[vdW-DF3-opt2] Ag4Sn (I4/m, #87) (remark: doubtful: it includes the strain energy of another functional's geometry): enthalpy of formation = -0.01 eV per atom
[DFT-HSE06] Bi2Sb2S3Se3, Si substituting for Sb (6-fold site) in a sheet, 1 in 12: calculated largest Eg near the Fermi energy = 1.320 eV, largest on-site spin moment = 0.077 Bohr magnetons
[DFT (LDA)] (100) AuCu2In4 surface (C2/m, #12), 10.7-Å-thick slab: calculated E_gap = 0.00 eV
[HISS] (100) YbMn2Ge2 surface (I4/mmm, #139), 5.8-Å-thick slab: net spin moment = 1.43 μB/atom
[MACE-MPA-0 (machine-learned potential)] HfCuSn (I4/mmm, #139), Sb_Sn, 1 in every 10 substituted: substitutional energy = -0.22 eV
[DFT-r2SCAN] (11-20) Ti3Ru4Zn surface (R-3m, #166), 10.7-Å-thick slab: E_vac − EF = 4.54 eV
[DFT-HSE06] TaW3 (P4/mmm, #123), Ti_W (next to 8 W), 1 in every 24 substituted (remark: doubtful: it includes the strain energy of another functional's geometry): substitutional energy = 0.16 eV
[r2SCAN+SOC] (100) Ca3Y surface (P4/nmm, #129), 9.4-Å-thick slab: density of states N(E) averaged over approximately EF ± 0.2 eV = 1.404 states/eV per atom
[MVS] (100) UPAs surface (P4/nmm, #129), 9.5-Å-thick slab: net spin moment = 0.57 μB/atom
[DFT-PBEsol] Na2Pd3O4 (Immm, #71), Ga_Pd (site 2 of 2), 1 in every 12 substituted: unit-cell parameter a = 3.042 Å, unit-cell edge length b = 5.470 Å, unit cell dimension c = 13.15 Å, average of the 4 shortest interatomic distances from the doping site = 1.973 Å, relative change in volume per atom = 0.175 %
[DFT-HSE06] CaCuSb (P63/mmc), (11-20) surface, 8.8 Å film: ionisation energy = 4.26 eV
[MS1] Nb2AgF12, Br substituting for F (site 3 of 6) in a sheet, 1 in 24 (remark: doubtful: it includes the strain energy of another functional's geometry): substitutional energy = 1.28 eV